Q: What does r²SCAN with HSE06 band edges give for the YNi5–3C-SiC (100) interface (remark: this method failed its lab check)?
A: The electron injection barrier is 0.42 eV and the hole injection barrier is 1.80 eV.

Q: What does r²SCAN+rVV10 with HSE06 band edges give for ML WSSe (Se side down) supported on Td-MoTe2 (remark: this method failed a lab check: a barrier's change between two contacts, against spectra)?
A: The electron injection barrier is 1.372 eV and the hole injection barrier is 0.558 eV.

Task: estimate the r²SCAN with HSE06 band edges result for the LaGe–BAs (001) interface (remark: this method failed its lab check).
Answer: electron injection barrier 1.08 eV and hole injection barrier 0.68 eV

Task: estimate the r²SCAN with HSE06 band edges result for AgZn on InGaP2(001) (remark: this method failed its lab check).
Answer: electron injection barrier 1.02 eV and hole injection barrier 0.71 eV

Task: estimate the r²SCAN+rVV10 with HSE06 band edges result for cubic VH2 (111)/cubic GaAs (111)B (remark: this method failed a lab check: a barrier's change between two metals on one substrate).
Answer: electron injection barrier 1.10 eV and hole injection barrier 0.21 eV

Q: What does r²SCAN+rVV10 with HSE06 band edges give for anti-ThCr2Si2-type Gd2BiO2 (001)/cubic CoAl2O4 (100) (remark: this method failed a lab check: a barrier's change between two metals on one substrate; 4f levels left out)?
A: The electron injection barrier is 2.84 eV and the hole injection barrier is 2.25 eV.

Task: estimate the r²SCAN with HSE06 band edges result for the ZrGa–GaSb (100) interface (remark: this method failed its lab check).
Answer: electron injection barrier 0.36 eV and hole injection barrier 0.17 eV

Q: What does r²SCAN+rVV10 with HSE06 band edges give for hexagonal MnBi (10-11)/hexagonal BeO (11-20) (remark: this method failed a lab check: a barrier's change between two metals on one substrate)?
A: The electron injection barrier is 4.10 eV and the hole injection barrier is 5.49 eV.